DFT results

monoclinic TiIrSi₂ (space group P2₁/m), neutral Ti-on-Si antisite defect (Ti_Si) (6-fold site), 32-atom host supercell / PBEsol / mean outward shift of the defect site's first shell of neighbours: 0.083 Å / largest shift of a host atom: 0.135 Å
trigonal Hf₂ZrS₃Se₃ (space group P3m1), neutral Hf-on-Zr antisite defect (Hf_Zr), 36-atom host supercell / r2SCAN+D3(BJ) / mean outward shift of the defect site's first shell of neighbours: -0.022 Å / largest shift of a host atom: 0.031 Å
rhombohedral P₄Te₃ (space group R3̄m), neutral P-on-Te antisite defect (P_Te) (site 2 of 2), 28-atom host supercell / PBE+D3(BJ) / mean outward shift of the defect site's first shell of neighbours: -0.200 Å / largest shift of a host atom: 0.356 Å
orthorhombic GaNbO₄ (space group Pmc2₁), neutral O vacancy (V_O) (site 2 of 4), 24-atom host supercell / PBEsol / mean outward shift of the defect site's first shell of neighbours: -0.101 Å / largest shift of a host atom: 0.291 Å
orthorhombic perovskite RbNbO₃, neutral Rb vacancy (V_Rb), 30-atom host supercell / PBEsol / mean outward shift of the defect site's first shell of neighbours: 0.009 Å / largest shift of a host atom: 0.062 Å
tetragonal ordered W₀.₇₅Mo₀.₂₅O₃ (space group P4), neutral W vacancy (V_W) (site 2 of 3), 32-atom host supercell / PBEsol / mean outward shift of the defect site's first shell of neighbours: -0.458 Å / largest shift of a host atom: 1.771 Å
triclinic In₄Ga₃As₇ (space group P1), neutral As vacancy (V_As) (next to 2 Ga and 2 In), 28-atom host supercell / PBEsol / mean outward shift of the defect site's first shell of neighbours: -0.230 Å / largest shift of a host atom: 0.871 Å
rhombohedral ordered Ta₀.₅Nb₀.₅C (space group R3̄m), neutral Nb-on-Ta antisite defect (Nb_Ta), 28-atom host supercell / LDA / mean outward shift of the defect site's first shell of neighbours: 0.015 Å / largest shift of a host atom: 0.016 Å
monoclinic TaNbO₅ (space group P2/m), neutral O vacancy (V_O) (site 2 of 6), 28-atom host supercell / PBEsol / mean outward shift of the defect site's first shell of neighbours: 0.080 Å / largest shift of a host atom: 0.349 Å
monoclinic ordered Ge₀.₇₅Si₀.₂₅O₂ (space group C2), neutral Ge vacancy (V_Ge) (site 2 of 2), 24-atom host supercell / r²SCAN / mean outward shift of the defect site's first shell of neighbours: -0.457 Å / largest shift of a host atom: 1.530 Å
NaCrSSe (space group R3m), neutral Na vacancy, 28-atom cell / PBE / mean outward shift of the defect site's first shell of neighbours: 0.015 Å / largest shift of a host atom: 0.084 Å
rhombohedral BaTiO₃, neutral Ba vacancy (V_Ba), 35-atom host supercell / PBEsol / mean outward shift of the defect site's first shell of neighbours: 0.041 Å / largest shift of a host atom: 0.080 Å
rhombohedral ordered ScGa₀.₅Al₀.₅O₃ (space group R3), neutral Sc vacancy (V_Sc) (site 2 of 2), 40-atom host supercell / PBEsol / mean outward shift of the defect site's first shell of neighbours: 0.176 Å / largest shift of a host atom: 0.211 Å
Mg3P2 (space group Ia-3), neutral P vacancy (site 2 of 2), 40-atom cell / PBE / mean outward shift of the defect site's first shell of neighbours: -0.032 Å / largest shift of a host atom: 0.170 Å
trigonal ordered Mo₀.₇₅W₀.₂₅S₁.₂₅Se₀.₇₅ (space group P3m1), neutral W-on-Mo antisite defect (W_Mo) (site 3 of 3), 36-atom host supercell / PBE+D3(BJ) / mean outward shift of the defect site's first shell of neighbours: 0.002 Å / largest shift of a host atom: 0.005 Å
wurtzite GaN (space group P6₃mc), neutral Ga vacancy (V_Ga), 36-atom host supercell / PBE / mean outward shift of the defect site's first shell of neighbours: 0.198 Å / largest shift of a host atom: 0.214 Å
chalcopyrite MgSiN2 (space group I-42d), neutral Mg vacancy, 32-atom cell / PBEsol / mean outward shift of the defect site's first shell of neighbours: 0.164 Å / largest shift of a host atom: 0.164 Å
W3MoSe4Te4 (space group Cm), neutral W vacancy (next to 5 Se and 1 Te), 24-atom cell / PBE+D3(BJ) / mean outward shift of the defect site's first shell of neighbours: -0.012 Å / largest shift of a host atom: 0.497 Å
monoclinic ordered Hf₀.₅Ti₀.₅O₂ (space group P2₁), neutral Hf vacancy (V_Hf), 24-atom host supercell / PBEsol / mean outward shift of the defect site's first shell of neighbours: 0.153 Å / largest shift of a host atom: 0.284 Å
orthorhombic ordered W₀.₅Mo₀.₅C (space group Pmm2), neutral C vacancy (V_C) (next to 4 Mo and 2 W), 32-atom host supercell / PBEsol / mean outward shift of the defect site's first shell of neighbours: 0.016 Å / largest shift of a host atom: 0.028 Å
Ta2Nb4AsP5 (space group Cm), neutral Nb vacancy (site 4 of 4), 36-atom cell / r²SCAN / mean outward shift of the defect site's first shell of neighbours: -0.038 Å / largest shift of a host atom: 0.082 Å
rhombohedral CdZnAsCl (space group R3m), neutral Zn vacancy (V_Zn), 28-atom host supercell / PBEsol / mean outward shift of the defect site's first shell of neighbours: -0.319 Å / largest shift of a host atom: 0.320 Å
marcasite-type FeSe₂, neutral Se-on-Fe antisite defect (Se_Fe), 24-atom host supercell / r²SCAN / mean outward shift of the defect site's first shell of neighbours: 0.208 Å / largest shift of a host atom: 0.234 Å
Na3CuO2 (space group Ibam), neutral Na vacancy (11-fold site), 24-atom cell / PBEsol / mean outward shift of the defect site's first shell of neighbours: -0.089 Å / largest shift of a host atom: 0.398 Å